Simulation summary

Compound & Symmetry & Case & Theory & Remark & Result \\
\hline
reaction CN* → C* + N* on Si-terminated IrSi(011) (axes b < a < c) & - & - & rev-vdW-DF2 & the barrier may be too low, as DFT didn't follow the whole path & C-N bond length in the transition state (breaking bond) 2.56 angstrom; magnitude of the imaginary frequency at the transition state in the rigid-slab approximation 150 cm⁻¹; net Bader charge on the adsorbate in the activated complex -1.52 e; zero-point energy contribution to the forward activation barrier -0.07 eV \\
atomic H adsorbed on Ir(111) precovered with 1.2 (MeCp) per nm² & - & cell cross-section 1.61 nm^2 & RPBE//rev-vdW-DF2 & the same calculation in rev-vdW-DF2 missed its lab check on clean surfaces & formation energy relative to H$_2$(g) -0.27 eV \\
ZnS & F-43m & cleavage on the (111) plane, cut between atomic planes 2.34 Å apart, with Zn outermost on one side and S on the other & DFT-r2SCAN & may depend on the slab's thickness & maximum local magnetic moment at large rigid separation 0.08 μB \\
single gas-phase pair of neutral Cr and Cs atoms & - & lowest-energy electronic state found & scalar-relativistic r2SCAN & - & energy of the second-lowest electron configuration found relative to the lowest at r = 1.5 Å 0.20 eV; energy of the second-lowest electron configuration found relative to the lowest at r = 1.6 Å 0.18 eV; energy of the second-lowest electron configuration found relative to the lowest at r = 1.8 Å 0.45 eV; energy of the second-lowest electron configuration found relative to the lowest at r = 2 Å 0.80 eV; energy of the second-lowest electron configuration found relative to the lowest at r = 2.2 Å 0.71 eV; energy of the second-lowest electron configuration found relative to the lowest at r = 2.4 Å 0.57 eV \\
silicon (001) with a three-layer germanium overlayer and a clean (2×1) surface & - & reaction SiH3CH3(g) → SiH2CH3* + H* (dissociative adsorption) at the two atoms of one dimer (bare Ge and bare Ge), periodic surface cell, 2.36 nm² & transition-state theory on r2SCAN+rVV10 & this method missed its lab check on barriers & log10 of the reaction rate per free site in s⁻¹ from the gas at 1 Torr and 400 °C 1.0; log10 of the reaction rate per free site in s⁻¹ from the gas at 1 Torr and 600 °C 1.4; log10 of the reaction rate per free site in s⁻¹ from the gas at 1 Torr and 800 °C 1.7; log10 of the reaction rate per free site in s⁻¹ from the gas at 1 Torr and 1000 °C 2.0; log10 of the rate constant in s⁻¹ from the adsorbed state at 400 °C 8.1; log10 of the rate constant in s⁻¹ from the adsorbed state at 600 °C 9.1 \\
monoclinic hafnium oxide & - & $\mathrm{Ti_{Hf}}$-$\mathrm{F_{i}}$ associate, lowest-energy configuration for each charge state & DFT-r2SCAN & not checked against measurements & (2-/1-) thermodynamic transition level above the valence band edge 3.49 eV; pressure coefficient of the (-1/-2) transition level relative to the valence band maximum 25 meV/GPa; pressure coefficient of the depth of the (-1/-2) charge transition level below the conduction band edge -20 meV/GPa \\
aqueous etch step in which HF$_2$⁻ breaks the Si-O bond of the Ti-silicate cluster Si(OH)$_3$-OTi(OH)$_3$ & - & explicit solvation by 3 further H2O, 1 mol dm⁻³ etchant, by an associative mechanism & ωB97M-V/C-PCM//B3LYP-D4 & this method missed its lab check; includes the metal's uptake of water; the metal may hold too few waters; forms with a further bridge, which can be much lower, were left out & ΔG(separated reactants → reactant complex) at 25 °C -7.2 kJ/mol; activation free energy ΔG‡ from the isolated reactants to TS1 at 25 °C (H transfer with formation of the Si-F bond) 42.5 kJ/mol; relative Gibbs energy of the intermediate adduct (25 °C, separated reactants taken as zero) 13.7 kJ/mol; G$_{rel}$(TS2) at 25 °C (Si–O bond rupture, isolated reactants = 0) 37.6 kJ/mol; product-complex free energy at 25 °C, referenced to the free reactants 4.8 kJ/mol \\
HF$_2$⁻ attack on Si(SiH$_3$)$_3$–Cl (molecular model of silicon after a halogen etch) in water with rupture of the Si–Cl bond & - & associative alternative to the lowest reaction path identified, at 1 M etchant with 3 more explicit waters & DLPNO-CCSD(T)/CBS//B3LYP-D4 plus ωB97M-V/SMD solvation & this method missed its lab check; rough, as a constrained structure stands in for a saddle & free energy of activation ΔG$_{act}$ (25 °C, max. rise from reactants or any prior minimum) 61.3 kJ/mol \\
nitrogen incorporated in place of oxygen in the amorphous InGaZnO$_4$ network & - & O site, d(Ga–O) = 1.89, 1.89 Å and d(In–O) = 2.20 Å in the defect-free cell & HSE06 (relaxed in HSE06) & a learned potential made the glass; not checked against measurements, and a related check on crystals missed; one site in one model & effective correlation energy U_eff 0.08 eV \\
amorphous In-Ga-Zn oxide (In:Ga:Zn = 3:1:1) & - & O atom (neighbours Zn at 1.89 Å (which has 3 O), Zn at 1.97 Å (4 O), Zn at 2.04 Å (4 O), Zn at 2.12 Å (4 O); 3.14 Å from the defect) at an O vacancy (charge +2; the missing O was bonded to 1 In and 3 Zn; nearest metals Zn at 2.2 Å, Zn at 2.6 Å, In at 2.7 Å, Zn at 2.7 Å and Zn at 3.3 Å) & DFT-r2SCAN & such values missed their lab check; a learned potential made the glass & oxygen-17 quadrupolar coupling C_Q -1.25 MHz; quadrupolar asymmetry parameter η$_Q$ 0.56 \\
bare RuAl(110) surface & - & N atom (bonded to C and N, and to Ru of the surface) of intact adsorbed benzotriazole, adsorbed at an areal density of 1.00/nm² & RPBE ΔSCF on r2SCAN+rVV10 geometries & its lab check passed, but had no case like this & N 1s core-level binding energy relative to E$_F$ (calibrated against one experimental peak) 399.31 eV \\
silicon & - & $\mathrm{Ta_{i}}$ defect, lowest-energy state along the hop path & DFT-r2SCAN & this method missed its lab check & defect relaxation volume for q = 0 6.3 Å3 \\
AlBrCl(ads) → AlBr(ads) + Cl(ads) on Al-terminated Al$_3$Ta(110) & - & - & rev-vdW-DF2 & this method missed its lab check & forward barrier E$_a$,fwd, referenced to the adsorbed reactant 0.51 eV \\
P21/c-phase Hf$_{0.5}$Zr$_{0.5}$O$_2$ with 6.25% of cation sites Al, 6.25% of cation sites Ga and 3.12% of O sites vacant to compensate charge & - & zero external stress, random alloy modelled by one Hf$_{14}$Zr$_{14}$Al$_2$Ga$_2$O$_{62}$ SQS & r2SCAN+rVV10 & - & CN_eff(Al) 5.1; mean bond length of aluminum atoms 1.907 angstrom; CN_eff(Hf) 6.6; mean bond length of hafnium atoms 2.118 angstrom; CN_eff(Zr) 6.4; mean bond length of zirconium atoms 2.123 angstrom \\
elimination of a neutral F atom from gaseous CF$_3$CH$_2$OH⁻ (a loosely bound anionic complex) to form CF$_2$CH$_2$OH⁻ & - & parent molecule: 2,2,2-trifluoroethanol & ωB97M-V//ωB97X-D3(BJ) & not checked against measurements; the ion is at best metastable & dissociation energy at 0 K 3.90 eV \\
the gas-phase dissociation AlH3(thf)⁻ (in loosely held pieces) → AlH2(thf) + H⁻ & - & thf: tetrahydrofuran & ωB97M-V//ωB97X-D3(BJ) & not checked against measurements; the ion is at best metastable; a dipole-bound anion wouldn't show in this basis & dissociation energy at 0 K 2.51 eV \\
the transition state of the gas-phase silylation MoO2Cl2 + Si2Cl6 → MoO2(SiCl3)Cl + SiCl4 & - & singlet path & ωB97X-D3(BJ) & - & r_Mo–Cl (breaking bond) 2.52 angstrom; Mayer bond order of the breaking Mo–Cl bond 0.57; Si···Si distance (breaking bond) 2.62 angstrom; breaking-bond Si-Si bond order (Mayer) 0.55; r(Mo–Si) for the bond being formed 2.85 angstrom; Mayer bond order (MBO) of the Mo–Si bond being formed 0.34 \\
gaseous CFBr2 & - & name: dibromofluoromethyl radical & ωB97M-V without VV10//ωB97X-D3(BJ) & - & permanent dipole moment 0.57 D \\
hydroxylated α-Al$_2$O$_3$(0001) (15.3 bridging OH/nm²) & - & B atom (in BCl; bonded to Cl, and to 2 O of the surface) of the adsorbed product of the step O-H* + O-BCl2* → (O)2BCl* + HCl (earlier: BCl3 binds at O-H and loses Cl as HCl), adsorbed at an areal density of 0.73/nm² & r2SCAN ΔSCF on r2SCAN+rVV10 geometries & its lab check passed, but had no case like this; the product may have lower forms & B 1s BE (vs. E$_{vac}$ of the adsorbate-free surface, one-point calibration to experiment) 196.72 eV \\
loss of one Cl atom from adsorbed SiCl$_3$I to the Co/Si-terminated CoSi(100) surface, leaving SiCl$_2$I* and Cl* & - & - & harmonic transition-state theory on r2SCAN+rVV10//rev-vdW-DF2 & the same calculation in rev-vdW-DF2 missed its lab check on barriers; DFT didn't follow the whole path; the slab's lower magnetic state isn't used & log10 k$_f$(200 °C) in s⁻¹ 9.8; log10 k$_f$(300 °C) in s⁻¹ 10.2; log10 k$_f$(400 °C) in s⁻¹ 10.6; log10 of the site-normalized backward rate constant in s⁻¹ at unit coverages, 300 °C -2.4; log10 of the reaction probability per gas-surface collision at 300 °C 0.0 \\
gas-phase ligand exchange MoH2Cp2 + SiH2I2 → MoHCp2I + SiH3I & - & - & transition-state theory with Eckart tunneling on ωB97M-V//ωB97X-D3(BJ) & not checked against measurements; part of the path wasn't followed, so the barrier may be higher & log10 k at 100 °C (high-pressure limit, k in cm³ molecule⁻¹ s⁻¹) -28.0; log10 k at 200 °C (high-pressure limit, k in cm³ molecule⁻¹ s⁻¹) -25.3; log10 k at 300 °C (high-pressure limit, k in cm³ molecule⁻¹ s⁻¹) -23.5; log10 k at 400 °C (high-pressure limit, k in cm³ molecule⁻¹ s⁻¹) -22.2 \\
tellurium-I & - & $\mathrm{Ge_{Te}}$ defect & r2SCAN+rVV10 & - & Bader charge of the Ge atom in charge state -2 0.26 e \\
single gas-phase pair of neutral Fe and Mo atoms & - & lowest electronic state found, relative to the separated-atom limit & scalar-relativistic LDA & not checked against measurements & interaction energy at a separation of 1.2 Å 27.78 eV; interaction energy at a separation of 1.3 Å 13.05 eV; interaction energy at a separation of 1.4 Å 4.475 eV; interaction energy at a separation of 1.5 Å -0.256 eV; interaction energy at a separation of 1.6 Å -2.674 eV; interaction energy at a separation of 1.8 Å -3.988 eV \\
Lu-doped wurtzite AlN with Lu on 33.3% of cation sites & - & (0001) epitaxial film, 0% biaxial strain, alloy modeled by one Al$_{32}$Lu$_{16}$N$_{48}$ SQS & DFT (LDA) & the same calculation in r2SCAN+rVV10 missed its lab check & square of the thickness-mode electromechanical coupling factor k$_t$ 18.5 % \\